DFT results

- KNI in P2$_1$/c: r²SCAN+rVV10 number of electrons in occupied 3p states per K atom 6.0, occupied K 3p band centre relative to the VBM -12.31 eV, number of electrons in occupied 2p states per N atom 3.0, occupied N 2p band centre relative to the VBM -6.27 eV, number of electrons in occupied 5p states per I atom 5.7, occupied I 5p band centre relative to the VBM -0.44 eV
- Ti3PtC in Imma: r²SCAN number of electrons in occupied 3d states per Ti atom 2.8, centroid of the occupied Ti 3d PDOS (E$_F$ = 0) -2.39 eV, number of electrons in occupied 5d states per Pt atom 8.8, centroid of the occupied Pt 5d PDOS (E$_F$ = 0) -4.07 eV, number of electrons in occupied 2p states per C atom 3.5, centroid of the occupied C 2p PDOS (E$_F$ = 0) -3.61 eV
- Ti$_4$RhS$_8$ in C2/m: r²SCAN number of electrons in occupied 4d states per Rh atom 7.9, centroid of the occupied Rh 4d PDOS (E$_F$ = 0) -3.09 eV, number of electrons in occupied 3d states per Ti atom 2.7, centroid of the occupied Ti 3d PDOS (E$_F$ = 0) -3.36 eV, number of electrons in occupied 3p states per S atom 4.5, centroid of the occupied S 3p PDOS (E$_F$ = 0) -3.91 eV
- Mg$_2$La$_6$CO in Fm-3m: r²SCAN number of electrons in occupied 5d states per La atom 2.2, centroid of the occupied La 5d PDOS (E$_F$ = 0) -1.12 eV, number of electrons in occupied 4f states per La atom 0.1, centroid of the occupied La 4f PDOS (E$_F$ = 0) -1.52 eV, number of electrons in occupied 2p states per C atom 3.0, centroid of the occupied C 2p PDOS (E$_F$ = 0) -1.69 eV
- SnGa$_5$Zn$_2$ in Immm: r²SCAN number of electrons in occupied 5s states per Sn atom 1.7, centroid of the occupied Sn 5s PDOS (E$_F$ = 0) -6.42 eV, number of electrons in occupied 5p states per Sn atom 2.3, centroid of the occupied Sn 5p PDOS (E$_F$ = 0) -3.02 eV
- Al$_3$ZnY$_3$Si$_2$ in P-62m: r²SCAN number of electrons in occupied 3p states per Si atom 3.0, centroid of the occupied Si 3p PDOS (E$_F$ = 0) -2.97 eV
- Pd$_6$Ca$_5$Ge$_6$ in Im-3m: r²SCAN number of electrons in occupied 4d states per Pd atom 9.4, centroid of the occupied Pd 4d PDOS (E$_F$ = 0) -3.44 eV, number of electrons in occupied 4s states per Ge atom 1.5, centroid of the occupied Ge 4s PDOS (E$_F$ = 0) -8.67 eV, number of electrons in occupied 4p states per Ge atom 3.3, centroid of the occupied Ge 4p PDOS (E$_F$ = 0) -2.87 eV
- Sn$_2$Ca$_3$Li$_4$N$_6$ in C2/m: r²SCAN number of electrons in occupied 5s states per Sn atom 1.0, occupied Sn 5s band centre relative to the VBM -8.20 eV, number of electrons in occupied 5p states per Sn atom 1.3, occupied Sn 5p band centre relative to the VBM -3.08 eV, number of electrons in occupied 2p states per N atom 4.6, occupied N 2p band centre relative to the VBM -1.64 eV